We ran WC on a 2D sheet of ordered W0.5Mo0.5Te2 and found that its calculated VBM–CBM gap is 1.2 eV.

We ran DFT (LDA) on ordered Hf0.2Ti0.8Se2 (space group P-3m1, #164) and found that its density of states within about 0.4 eV of the Fermi energy is 0.311 states/eV per atom.